formula, case, method, remark, result
amorphous SiO2 with 4.1 OH/nm², "reaction O-H* + (O)2GaEt* → (O)3Ga* + C2H6 (later ligand exchange; following O-H* + GaEt3 → O-GaEt2* + C2H6 and then O-H* + O-GaEt2* → (O)2GaEt* + C2H6; the grafted Ga is bonded to two O of the surface), slab model with a 1.45 nm² lateral cell", ωB97M-V//r²SCAN+rVV10 with a CCSD(T) cluster correction, r2SCAN+rVV10 missed its lab check on barriers; may be largely strain; one patch of a glass that a learned potential made, activation barrier 2.04 eV; reverse barrier height with respect to the products in their adsorbed state 1.37 eV
"Si(111), with one H on each top Si atom", "etch step (*Si)GeBr3 → *SiBr + GeBr2(g) (GeBr2 leaving), 1.15 nm² cell", HSE06-D3(BJ)//r²SCAN+rVV10 with a ωB97M-V cluster correction, r2SCAN+rVV10 missed its lab check on barriers, activation barrier 1.18 eV; energy barrier of the back reaction from the adsorbed products 0.88 eV
clean TiN(100) surface, "reaction Hacac → acac* + H* (by O-H scission, with the H going to the surface's N; Hacac = acetylacetone (enol)), 1.16 nm² of surface per supercell", r²SCAN+rVV10, this method missed its lab check on barriers; a structure isn't fully relaxed, transition-state energy relative to the adsorbed state 0.93 eV; energy of the transition state with respect to the separated reactants -1.26 eV
"2×1-reconstructed Si(001), otherwise H-terminated", "reaction SiH3CH3(g) → SiH3* + CH3* (dissociative adsorption; SiH3 goes to the Ge atom and CH3 to the Si atom) at the two atoms of one dimer (bare Si and bare Ge), slab model with a 2.36 nm² lateral cell", HSE06-D3(BJ)//r²SCAN+rVV10, r2SCAN+rVV10 missed its lab check on barriers, "forward reaction barrier from the adsorbed state 1.35 eV; ETS − E(separated reactants) 0.69 eV; backward reaction barrier 3.00 eV; energetic span δE, max(Ej − Ei) with state j after state i 1.35 eV"
amorphous Si3N4 surface with 4.3 NH2 nm⁻² and 4.3 NH nm⁻², "reaction N-H* + PCl3 → N-PCl2* + HCl, 1.16 nm² of surface per supercell", optB88-vdW//r²SCAN+rVV10, r2SCAN+rVV10 missed its lab check on barriers; its edge-sharing tetrahedra may be unusually reactive; one patch of a glass that a learned potential made; the adsorbed molecule has a nearly broken bond; the slab has a lower form, transition-state energy relative to the adsorbed state 0.41 eV
"fluorinated monoclinic HfO2(-111), with 18.3 F per nm²", "ligand transfer F* + Zn(C2H5)2 → C2H5* + ZnF(C2H5), which hands C2H5 to a top Hf atom (originally bonded to 5 F and 3 O), 1.31 nm² cell", RPBE//r²SCAN+rVV10, "r2SCAN+rVV10 missed its lab check on barriers; a higher saddle may lie on the way; the starting site has a lower form; the surface is metastable, as it has a lower form", "intrinsic barrier from the adsorbed state 0.30 eV; ETS − E_separated reactants 0.68 eV; energy barrier of the back reaction from the adsorbed products 0.05 eV; max_(i<j) (Ej − Ei) along the reaction path, including desorption 1.30 eV"